Within HSE06, B on C's site next to B on Si's site in 3C-SiC in F-43m (3C polytype, charge +1, spin 1/2, about Cs symmetry, nucleus: C with 4 Si at 1.87 to 1.89 Å, 3.1 Å from the atom with the most spin, mean of 2 alike) (remark: probably depends on the cell's size) is found to have an isotropic ¹³C hyperfine coupling constant of 1.85 MHz, an axial component b of the carbon-13 hyperfine tensor (A∥ = a + 2b) of 2.53 MHz, a spin density integrated over the atom's Voronoi cell of 0.022 electrons, a net s-electron spin within the atom's projector augmented-wave sphere of 0.001 electrons and a p-projected spin magnetization within the atom's PAW sphere of 0.013 electrons.
Within r²SCAN ΔSCF on HSE06 geometries, an added F atom (bonded to 1 Ga at 2.12 Å, 1 Zn at 2.14 Å and 1 In at 2.20 Å; 3.5 Å into the amorphous InGaZnO4 from the interface) at an O vacancy with added F (charge +1; 3.5 Å into the amorphous InGaZnO4 from the interface) in a stack of amorphous SiO2 on amorphous InGaZnO4 (model 2) (remark: atoms' shifts narrowly missed their lab check; one small model of the interface) is found to have a F 1s core-electron binding energy (CEBE) relative to E<sub>v</sub> of amorphous InGaZnO<sub>4</sub>, after one-point calibration to experiment of 684.32 eV.
Within transition-state theory on ωB97M-V//r²SCAN+rVV10, the reaction O-AlMe(OiPr)* + H2O → O-Al(OH)(OiPr)* + CH4 (co-reactant's ligand exchange; following O-H* + AlMe2(OiPr) → O-AlMe(OiPr)* + CH4; the grafted Al is bonded to one O and one OH of the surface) on a-Ta<sub>2</sub>O<sub>5</sub> with 4.7 OH/nm² (1.27 nm² cell) (remark: r2SCAN+rVV10 missed its lab check on barriers; one patch of a glass that a learned potential made) is found to have a log10 r (r in s⁻¹ per free site), from the gas phase at 1 Torr and 100 °C of -3.5, a log10 r (r in s⁻¹ per free site), from the gas phase at 1 Torr and 200 °C of -2.4, a log10 r (r in s⁻¹ per free site), from the gas phase at 1 Torr and 300 °C of -1.6, a log10 r (r in s⁻¹ per free site), from the gas phase at 1 Torr and 400 °C of -1.1, a lg(k/s⁻¹), adsorbed state → TS, at 100 °C of -0.4 and a lg(k/s⁻¹), adsorbed state → TS, at 200 °C of 2.4.
Within r²SCAN on r²SCAN+rVV10 geometries, a Si atom (in Cl5Si2; bonded to 3 Cl and Si) of the adsorbed product of the step O-H* + Si2Cl6 → O-Si(SiCl3)Cl2* + HCl (SiCl3 = trichlorosilyl) on GaAs(110), with one OH on each top Ga and one H on each top As (coverage 0.74 per nm²) (remark: the surface is metastable, as it has a lower form; the product may have lower forms) is found to have a Bader atomic charge q(Si) in the electronic ground state of 1.96 e, an atoms-in-molecules (AIM) charge on Si with the core vacancy present and its charge counted of 1.35 e and an increase in the adsorbate's Bader electron population with the core hole (an overestimate of the charge transfer) of 0.11.
Within ωB97M-V//r²SCAN+rVV10, the ligand transfer F* + GeCl4 → Cl* + GeFCl3, which hands Cl to a top Al atom (originally bonded to 2 O and 2 F) on surface-fluorinated α-Al<sub>2</sub>O<sub>3</sub>(0001), 10.2 F nm⁻² (1.37 nm² cell) (remark: not checked against measurements; the starting site has a lower form) is found to have a ΔE of the deepest bound state found vs. the separated reactants of -0.67 eV and a reaction energy from the most stable bound state found to the separated products of 0.94 eV.
Within LAK with a full core hole on r²SCAN geometries, an O atom (neighbours Ga at 1.89 Å (which has 4 O), In at 2.25 Å (5 O), In at 2.29 Å (5 O), In at 2.36 Å (5 O); 2.66 Å from the defect) at an O vacancy (charge +2; the missing O was bonded to 1 In, 1 Ga and 1 Zn; nearest metals In at 2.2 Å, Zn at 2.7 Å, Ga at 2.8 Å, Zn at 3.0 Å and Zn at 3.2 Å) in amorphous InGaZnO4 of low density (5.24 g/cm³) (remark: such values missed their lab check; a learned potential made the glass) is found to have an O K-edge XANES onset shift (same atom, with defect minus without) of -0.47 eV and an O K-edge absorption centroid shift relative to the same atom without the defect of -0.06 eV.
Within ωB97M-V/SMD//B3LYP-D4, the aqueous cleavage of the Si-O bond of Si(OH)3-OH by water (helped by NH4⁺) (3 further explicit waters, etchant at 1 mol/L, an alternative to the lowest path found, associative path) (remark: this method missed its lab check) is found to have a largest free energy barrier at 25 °C measured from the reactants or any preceding minimum of 91.1 kJ mol⁻¹.
the gas-phase protolysis InCl3 + PH3 → In(PH2)Cl2 + HCl was studied in ωB97X-D3(BJ), where its activation entropy at 298 K and 1 bar relative to the separated reactants on the singlet surface equals -141.4 J/(mol K) and its zero-point vibrational energy contribution to the enthalpy of activation from separated reactants along the singlet path equals -3.1 kJ mol⁻¹.